Calculated properties

magnesium aluminate spinel, substitutional Si impurity at the Mg site (Si_Mg) / r²SCAN (remark: this charge state isn't settled) / net atomic charge of Si from Bader analysis, defect charge state +2 3.30 e / net atomic charge of Si from Bader analysis, defect charge state 0 1.80 e